## a-SiO2 (4.1 OH/nm²), band of the bend of OH bonded to Hf and Si (one mode per cell) at the reacting site before the step O-H* + O-HfI3* → (O)2HfI2* + HI (earlier: HfI4 binds at O-H and loses I as HI), lateral cell size 1.5 nm²
r²SCAN+rVV10 results
remark: not checked against measurements; one small patch, and a learned potential made the glass
infrared intensity per cell for polarization perpendicular to the surface: 43 km/mol